Crystal & Case & Method & Remark & Result \\
\hline
amorphous In-Ga oxide (In:Ga = 2:1) & O atom (bonded to 4 In at 2.08 to 2.34 Å), defect-free, quenched sample 5 & r2SCAN & such values missed their lab check; a learned potential made the glass; the sign means little, as η is near 1 & ¹⁷O quadrupole coupling C_Q (eQV_zz/h) 1.69 MHz; asymmetry parameter of the nuclear quadrupole interaction 0.91 \\
amorphous In-Ga-Zn oxide (In:Ga:Zn = 2:1:3) & O atom (bonded to 2 In, 1 Ga and 1 Zn at 1.83 to 2.42 Å), defect-free, quenched sample 7 & HSE06 on r²SCAN geometries & such values missed their lab check; a learned potential made the glass & ¹⁷O quadrupole coupling C_Q (eQV_zz/h) -2.67 MHz \\
In$_2$O$_3$ in the amorphous phase & O atom (bonded to 4 In; 3.71 Å from the defect) at an O vacancy (charge +2; the missing O was bonded to 3 In; nearest metals In at 2.1 Å, In at 2.2 Å, In at 2.5 Å, In at 3.4 Å and In at 3.8 Å) & r2SCAN & such values missed their lab check; a learned potential made the glass & ¹⁷O quadrupole coupling C_Q (eQV_zz/h) 1.68 MHz; asymmetry parameter of the nuclear quadrupole interaction 0.88 \\
amorphous In-Ga-Zn oxide (In:Ga:Zn = 1:3:6) & O atom (bonded to 2 Ga and 1 Zn at 1.85 to 2.02 Å) (the higher in coupling of 2 such), defect-free, quenched sample 5 & r2SCAN & such values missed their lab check; a learned potential made the glass & ¹⁷O quadrupole coupling C_Q (eQV_zz/h) 5.14 MHz; asymmetry parameter of the nuclear quadrupole interaction 0.51 \\
amorphous In-Ga-Zn-O (In:Ga:Zn = 1:3:2) & O atom (bonded to 2 Ga and 2 Zn; to 2 Ga and 1 Zn without the defect; 3.77 Å from the defect) at interstitial H (charge -1; as a hydroxyl; nearest metals Zn at 2.3 Å, Zn at 2.4 Å, Ga at 2.6 Å, In at 2.6 Å and In at 3.0 Å) & LAK on r²SCAN geometries & such values missed their lab check; a learned potential made the glass; metals trap two of the electrons, and in HSE06 such forms are almost never as stable as charge +1 & ¹⁷O quadrupole coupling C_Q (eQV_zz/h) -3.16 MHz \\
amorphous In-Ga-Zn-O (In:Ga:Zn = 2:1:2) & O atom (bonded to 2 In and 1 Ga; 2.88 Å from the defect) at interstitial H (charge +1; as a hydroxyl; nearest metals Zn at 2.5 Å, Zn at 2.5 Å, Ga at 2.5 Å, In at 2.7 Å and In at 3.2 Å) & LAK on r²SCAN geometries & such values missed their lab check; a learned potential made the glass & ¹⁷O quadrupole coupling C_Q (eQV_zz/h) 3.94 MHz \\
a-InZnO (In:Zn = 1:3) & O atom (bonded to 1 In and 3 Zn at 1.92 to 2.13 Å), defect-free, quenched sample 7 & HSE06 on r²SCAN geometries & such values missed their lab check; a learned potential made the glass & ¹⁷O quadrupole coupling C_Q (eQV_zz/h) -2.08 MHz \\
amorphous In-Ga-Zn oxide (In:Ga:Zn = 2:3:1) & O atom (bonded to 3 In and 1 Ga; 3.54 Å from the defect) at an O vacancy (charge +2; the missing O was bonded to 2 Ga and 1 Zn; nearest metals Zn at 2.2 Å, In at 2.5 Å, Ga at 2.7 Å, Ga at 3.0 Å and Zn at 3.2 Å) & r2SCAN & such values missed their lab check; a learned potential made the glass; the sign means little, as η is near 1 & ¹⁷O quadrupole coupling C_Q (eQV_zz/h) 2.94 MHz; asymmetry parameter of the nuclear quadrupole interaction 0.98 \\
a-GaZnO (Ga:Zn = 1:5) & O atom (bonded to 4 Zn at 1.96 to 2.01 Å), defect-free, quenched sample 5 & r2SCAN & such values missed their lab check; a learned potential made the glass & ¹⁷O quadrupole coupling C_Q (eQV_zz/h) 1.01 MHz; asymmetry parameter of the nuclear quadrupole interaction 0.88 \\
amorphous In-Zn oxide (In:Zn = 5:1) & O atom (bonded to 3 In and 1 Zn; 2.95 Å from the defect) at interstitial H (charge -1; as a hydroxyl; nearest metals Zn at 2.2 Å, In at 2.3 Å, In at 2.6 Å, In at 2.8 Å and In at 3.4 Å) & HSE06 on r²SCAN geometries & such values missed their lab check; a learned potential made the glass; it may ionize in a larger cell; metals trap two of the electrons, and in HSE06 such forms are almost never as stable as charge +1 & ¹⁷O quadrupole coupling C_Q (eQV_zz/h) -2.38 MHz \\
amorphous In-Ga-Zn-O (In:Ga:Zn = 3:2:1) & O atom (bonded to 2 In and 1 Zn; to 2 In, 1 Ga and 1 Zn without the defect; 3.43 Å from the defect) at interstitial H (charge -1; as H on metal; nearest metals Ga at 1.6 Å, In at 2.3 Å, Zn at 2.7 Å, In at 2.8 Å and In at 3.3 Å) & HSE06 on r²SCAN geometries & such values missed their lab check; a learned potential made the glass; usually not the lowest form at this charge & ¹⁷O quadrupole coupling C_Q (eQV_zz/h) 3.64 MHz \\
amorphous In-Ga oxide (In:Ga = 3:1) & O atom (bonded to 3 In; 3.29 Å from the defect) at an O vacancy (charge +2; the missing O was bonded to 2 In and 1 Ga; nearest metals Ga at 2.1 Å, In at 2.5 Å, In at 2.7 Å, In at 3.1 Å and In at 3.2 Å) & LAK on r²SCAN geometries & such values missed their lab check; a learned potential made the glass & ¹⁷O quadrupole coupling C_Q (eQV_zz/h) 2.86 MHz \\